Computed values

Hg2ZnO3 (Cmc21), conduction electrons
functional: r2SCAN with spin–orbit coupling
remark: The undoped crystal's own electrons and holes change the coefficient by 10 μV/K or more up to 10¹⁹ per cm³ at 300 K, up to 10²⁰ at 600 K and up to 10²⁰ at 900 K, and the second set's often at heavier doping and lower temperature too. Those values hang on the gap, and on giving electrons and holes the same relaxation time. r2SCAN usually makes a gap too narrow. HSE06 gives these bands a gap of 0.08 eV
S at carrier concentration 1e+18 cm⁻³ and T = 900 K: -57 uV/K
S at carrier concentration 1e+19 cm⁻³ and T = 900 K: -62 uV/K
S at carrier concentration 1e+20 cm⁻³ and T = 900 K: -92 uV/K

SrP (P-62m), hole transport
functional: HSE06 with spin–orbit coupling
S at carrier concentration 1e+18 cm⁻³ and T = 900 K: 625 uV/K
S at carrier concentration 1e+19 cm⁻³ and T = 900 K: 441 uV/K
S at carrier concentration 1e+20 cm⁻³ and T = 900 K: 249 uV/K
S at carrier concentration 1e+21 cm⁻³ and T = 900 K: 88 uV/K

HfO2 (Pbca), hole transport
functional: HSE06 with spin–orbit coupling
S at carrier concentration 1e+18 cm⁻³ and T = 900 K: 780 uV/K
S at carrier concentration 1e+19 cm⁻³ and T = 900 K: 582 uV/K
S at carrier concentration 1e+20 cm⁻³ and T = 900 K: 383 uV/K
S at carrier concentration 1e+21 cm⁻³ and T = 900 K: 184 uV/K

MgAsS3 (C2/m), hole transport
functional: HSE06 with spin–orbit coupling
S at carrier concentration 1e+18 cm⁻³ and T = 900 K: 817 uV/K
S at carrier concentration 1e+19 cm⁻³ and T = 900 K: 619 uV/K
S at carrier concentration 1e+20 cm⁻³ and T = 900 K: 421 uV/K
S at carrier concentration 1e+21 cm⁻³ and T = 900 K: 222 uV/K

ZnSnTeO6 (P321), hole transport
functional: HSE06 with spin–orbit coupling
S at carrier concentration 1e+18 cm⁻³ and T = 900 K: 859 uV/K
S at carrier concentration 1e+19 cm⁻³ and T = 900 K: 661 uV/K
S at carrier concentration 1e+20 cm⁻³ and T = 900 K: 463 uV/K
S at carrier concentration 1e+21 cm⁻³ and T = 900 K: 266 uV/K

AgIn2SbTe2 (I-4m2), conduction electrons
functional: HSE06 with spin–orbit coupling
S at carrier concentration 1e+18 cm⁻³ and T = 900 K: -162 uV/K
S at carrier concentration 1e+19 cm⁻³ and T = 900 K: -138 uV/K

FeAs4 (C2/m), conduction electrons
functional: r2SCAN with spin–orbit coupling
remark: The undoped crystal's own electrons and holes change the coefficient by 10 μV/K or more up to 10¹⁸ per cm³ at 300 K, up to 10¹⁹ at 600 K and up to 10²⁰ at 900 K, and the second set's often at heavier doping and lower temperature too. Those values, of which some even have their sign reversed, hang on the gap, and on giving electrons and holes the same relaxation time. r2SCAN usually makes a gap too narrow. HSE06 gives these bands a gap of 0.66 eV
S at carrier concentration 1e+18 cm⁻³ and T = 900 K: 32 uV/K
S at carrier concentration 1e+19 cm⁻³ and T = 900 K: -21 uV/K
S at carrier concentration 1e+20 cm⁻³ and T = 900 K: -264 uV/K
S at carrier concentration 1e+21 cm⁻³ and T = 900 K: -182 uV/K

K2NaInAs2 (Ibam), hole transport
functional: HSE06 with spin–orbit coupling
S at carrier concentration 1e+18 cm⁻³ and T = 900 K: 697 uV/K
S at carrier concentration 1e+19 cm⁻³ and T = 900 K: 501 uV/K
S at carrier concentration 1e+20 cm⁻³ and T = 900 K: 305 uV/K
S at carrier concentration 1e+21 cm⁻³ and T = 900 K: 129 uV/K

NaBN2H6 (P21/c), conduction electrons
functional: r2SCAN with spin–orbit coupling
S at carrier concentration 1e+18 cm⁻³ and T = 900 K: -732 uV/K
S at carrier concentration 1e+19 cm⁻³ and T = 900 K: -534 uV/K
S at carrier concentration 1e+20 cm⁻³ and T = 900 K: -337 uV/K
S at carrier concentration 1e+21 cm⁻³ and T = 900 K: -147 uV/K

Sr3P4O13 (P-1), hole transport
functional: HSE06 with spin–orbit coupling
remark: The holes are so heavy that they may hop rather than move in bands, which the calculation assumes
S at carrier concentration 1e+18 cm⁻³ and T = 900 K: 774 uV/K
S at carrier concentration 1e+19 cm⁻³ and T = 900 K: 576 uV/K
S at carrier concentration 1e+20 cm⁻³ and T = 900 K: 377 uV/K
S at carrier concentration 1e+21 cm⁻³ and T = 900 K: 176 uV/K

SrAlH5 (Pbcm), conduction electrons
functional: r2SCAN with spin–orbit coupling
S at carrier concentration 1e+18 cm⁻³ and T = 900 K: -611 uV/K
S at carrier concentration 1e+19 cm⁻³ and T = 900 K: -413 uV/K
S at carrier concentration 1e+20 cm⁻³ and T = 900 K: -223 uV/K
S at carrier concentration 1e+21 cm⁻³ and T = 900 K: -78 uV/K

Sc2MoO6 (P42/mnm), conduction electrons
functional: HSE06 with spin–orbit coupling
S at carrier concentration 1e+18 cm⁻³ and T = 900 K: -795 uV/K
S at carrier concentration 1e+19 cm⁻³ and T = 900 K: -597 uV/K
S at carrier concentration 1e+20 cm⁻³ and T = 900 K: -399 uV/K
S at carrier concentration 1e+21 cm⁻³ and T = 900 K: -209 uV/K

CuAu-ordered In0.5Al0.5As, hole transport
functional: HSE06 with spin–orbit coupling
S at carrier concentration 1e+18 cm⁻³ and T = 900 K: 630 uV/K
S at carrier concentration 1e+19 cm⁻³ and T = 900 K: 434 uV/K
S at carrier concentration 1e+20 cm⁻³ and T = 900 K: 252 uV/K
S at carrier concentration 1e+21 cm⁻³ and T = 900 K: 115 uV/K

Sr2Ge3O8 (C2/m), hole transport
functional: HSE06 with spin–orbit coupling
S at carrier concentration 1e+18 cm⁻³ and T = 900 K: 838 uV/K
S at carrier concentration 1e+19 cm⁻³ and T = 900 K: 639 uV/K
S at carrier concentration 1e+20 cm⁻³ and T = 900 K: 441 uV/K
S at carrier concentration 1e+21 cm⁻³ and T = 900 K: 242 uV/K

Sr3Zn2P4 (C2/m), hole transport
functional: r2SCAN with spin–orbit coupling
remark: The undoped crystal's own electrons and holes change the coefficient by 10 μV/K or more up to 10²⁰ per cm³ at 300 K, up to 10²⁰ at 600 K and up to 10²⁰ at 900 K, and the second set's often at heavier doping and lower temperature too. Those values, of which some even have their sign reversed, hang on the overlap, and on giving electrons and holes the same relaxation time. r2SCAN can close a real gap. HSE06 gives these bands a gap of 0.26 eV
S at carrier concentration 1e+18 cm⁻³ and T = 900 K: -6 uV/K
S at carrier concentration 1e+19 cm⁻³ and T = 900 K: -3 uV/K
S at carrier concentration 1e+20 cm⁻³ and T = 900 K: 28 uV/K
S at carrier concentration 1e+21 cm⁻³ and T = 900 K: 41 uV/K

Cu2AuAsSe4 (I-42m), hole transport
functional: r2SCAN with spin–orbit coupling
remark: The undoped crystal's own electrons and holes change the coefficient by 10 μV/K or more up to 10²¹ per cm³ at 300 K, up to 10²¹ at 600 K and up to 10²¹ at 900 K, and the second set's often at heavier doping and lower temperature too. Those values hang on the overlap, and on giving electrons and holes the same relaxation time. r2SCAN can close a real gap
S at carrier concentration 1e+18 cm⁻³ and T = 900 K: 42 uV/K
S at carrier concentration 1e+19 cm⁻³ and T = 900 K: 42 uV/K
S at carrier concentration 1e+20 cm⁻³ and T = 900 K: 47 uV/K
S at carrier concentration 1e+21 cm⁻³ and T = 900 K: 72 uV/K

PbBrCl (Pnma), conduction electrons
functional: r2SCAN with spin–orbit coupling
S at carrier concentration 1e+18 cm⁻³ and T = 900 K: -783 uV/K
S at carrier concentration 1e+19 cm⁻³ and T = 900 K: -585 uV/K
S at carrier concentration 1e+20 cm⁻³ and T = 900 K: -387 uV/K
S at carrier concentration 1e+21 cm⁻³ and T = 900 K: -194 uV/K

thortveitite-type In2Ge2O7 (C2/m), conduction electrons
functional: HSE06 with spin–orbit coupling
S at carrier concentration 1e+18 cm⁻³ and T = 900 K: -474 uV/K
S at carrier concentration 1e+19 cm⁻³ and T = 900 K: -280 uV/K
S at carrier concentration 1e+20 cm⁻³ and T = 900 K: -112 uV/K

LaYO2Te (I4mm), holes
functional: r2SCAN with spin–orbit coupling
S at carrier concentration 1e+18 cm⁻³ and T = 900 K: 767 uV/K
S at carrier concentration 1e+19 cm⁻³ and T = 900 K: 569 uV/K
S at carrier concentration 1e+20 cm⁻³ and T = 900 K: 371 uV/K
S at carrier concentration 1e+21 cm⁻³ and T = 900 K: 174 uV/K

TmAgSi (P-62m), hole transport
functional: r2SCAN with spin–orbit coupling
remark: The undoped crystal's own electrons and holes change the coefficient by 10 μV/K or more up to 10²¹ per cm³ at 300 K, up to 10²¹ at 600 K and up to 10²¹ at 900 K, and the second set's often at heavier doping and lower temperature too. Those values, of which some even have their sign reversed, hang on the overlap, and on giving electrons and holes the same relaxation time. r2SCAN can close a real gap. In the DFT code and without spin-orbit coupling, HSE06 gives these bands no gap
S at carrier concentration 1e+18 cm⁻³ and T = 900 K: -7 uV/K
S at carrier concentration 1e+19 cm⁻³ and T = 900 K: -6 uV/K
S at carrier concentration 1e+20 cm⁻³ and T = 900 K: -1 uV/K
S at carrier concentration 1e+21 cm⁻³ and T = 900 K: 49 uV/K

Sr3CrN3 (P63/m), conduction electrons
functional: r2SCAN with spin–orbit coupling
remark: The undoped crystal's own electrons and holes change the coefficient by 10 μV/K or more up to 10²⁰ per cm³ at 300 K, up to 10²¹ at 600 K and up to 10²¹ at 900 K, and the second set's often at heavier doping and lower temperature too. Those values, of which some even have their sign reversed, hang on the overlap, and on giving electrons and holes the same relaxation time. r2SCAN can close a real gap. HSE06 gives these bands no gap
S at carrier concentration 1e+18 cm⁻³ and T = 900 K: -8 uV/K
S at carrier concentration 1e+19 cm⁻³ and T = 900 K: -8 uV/K
S at carrier concentration 1e+20 cm⁻³ and T = 900 K: -7 uV/K
S at carrier concentration 1e+21 cm⁻³ and T = 900 K: 1 uV/K

YbMg2Sb2 (P-3m1), conduction electrons
functional: r2SCAN with spin–orbit coupling
remark: The undoped crystal's own electrons and holes change the coefficient by 10 μV/K or more up to 10²⁰ per cm³ at 300 K, up to 10²⁰ at 600 K and up to 10²¹ at 900 K, and the second set's often at heavier doping and lower temperature too. Those values hang on the overlap, and on giving electrons and holes the same relaxation time. r2SCAN can close a real gap. HSE06 gives these bands a gap of 0.65 eV
S at carrier concentration 1e+18 cm⁻³ and T = 900 K: -81 uV/K
S at carrier concentration 1e+19 cm⁻³ and T = 900 K: -81 uV/K
S at carrier concentration 1e+20 cm⁻³ and T = 900 K: -80 uV/K
S at carrier concentration 1e+21 cm⁻³ and T = 900 K: -68 uV/K

BaTiO3 (C2221), conduction electrons
functional: HSE06 with spin–orbit coupling
S at carrier concentration 1e+18 cm⁻³ and T = 900 K: -638 uV/K
S at carrier concentration 1e+19 cm⁻³ and T = 900 K: -441 uV/K
S at carrier concentration 1e+20 cm⁻³ and T = 900 K: -255 uV/K
S at carrier concentration 1e+21 cm⁻³ and T = 900 K: -139 uV/K

Na5MoO4N (Cmcm), electrons
functional: r2SCAN with spin–orbit coupling
S at carrier concentration 1e+18 cm⁻³ and T = 900 K: -768 uV/K
S at carrier concentration 1e+19 cm⁻³ and T = 900 K: -569 uV/K
S at carrier concentration 1e+20 cm⁻³ and T = 900 K: -370 uV/K
S at carrier concentration 1e+21 cm⁻³ and T = 900 K: -170 uV/K

RbSb2(PO4)(SO4)2 (P-1), hole transport
functional: HSE06 with spin–orbit coupling
S at carrier concentration 1e+18 cm⁻³ and T = 900 K: 778 uV/K
S at carrier concentration 1e+19 cm⁻³ and T = 900 K: 580 uV/K
S at carrier concentration 1e+20 cm⁻³ and T = 900 K: 382 uV/K
S at carrier concentration 1e+21 cm⁻³ and T = 900 K: 182 uV/K

ordered Cd0.5Zn0.5SiP2 (I-4), hole transport
functional: r2SCAN with spin–orbit coupling
S at carrier concentration 1e+18 cm⁻³ and T = 900 K: 744 uV/K
S at carrier concentration 1e+19 cm⁻³ and T = 900 K: 546 uV/K
S at carrier concentration 1e+20 cm⁻³ and T = 900 K: 351 uV/K
S at carrier concentration 1e+21 cm⁻³ and T = 900 K: 172 uV/K

Cd2Sn2SbAs3 (C2), electrons
functional: HSE06 with spin–orbit coupling
S at carrier concentration 1e+18 cm⁻³ and T = 900 K: -100 uV/K
S at carrier concentration 1e+19 cm⁻³ and T = 900 K: -99 uV/K

RuAsTe (P21/c), conduction electrons
functional: HSE06 with spin–orbit coupling
S at carrier concentration 1e+18 cm⁻³ and T = 900 K: -757 uV/K
S at carrier concentration 1e+19 cm⁻³ and T = 900 K: -559 uV/K
S at carrier concentration 1e+20 cm⁻³ and T = 900 K: -363 uV/K
S at carrier concentration 1e+21 cm⁻³ and T = 900 K: -182 uV/K

KF (Fm-3m), conduction electrons
functional: r2SCAN with spin–orbit coupling
S at carrier concentration 1e+18 cm⁻³ and T = 900 K: -559 uV/K
S at carrier concentration 1e+19 cm⁻³ and T = 900 K: -362 uV/K
S at carrier concentration 1e+20 cm⁻³ and T = 900 K: -176 uV/K

CsV3O8 (P21/m), conduction electrons
functional: r2SCAN with spin–orbit coupling
S at carrier concentration 1e+18 cm⁻³ and T = 900 K: -736 uV/K
S at carrier concentration 1e+19 cm⁻³ and T = 900 K: -537 uV/K
S at carrier concentration 1e+20 cm⁻³ and T = 900 K: -339 uV/K
S at carrier concentration 1e+21 cm⁻³ and T = 900 K: -141 uV/K

NaInSe2 (R-3m), hole transport
functional: HSE06 with spin–orbit coupling
S at carrier concentration 1e+18 cm⁻³ and T = 900 K: 792 uV/K
S at carrier concentration 1e+19 cm⁻³ and T = 900 K: 593 uV/K
S at carrier concentration 1e+20 cm⁻³ and T = 900 K: 396 uV/K
S at carrier concentration 1e+21 cm⁻³ and T = 900 K: 203 uV/K

LaMg2NbN4 (Pmn21), hole transport
functional: r2SCAN with spin–orbit coupling
S at carrier concentration 1e+18 cm⁻³ and T = 900 K: 797 uV/K
S at carrier concentration 1e+19 cm⁻³ and T = 900 K: 599 uV/K
S at carrier concentration 1e+20 cm⁻³ and T = 900 K: 401 uV/K
S at carrier concentration 1e+21 cm⁻³ and T = 900 K: 211 uV/K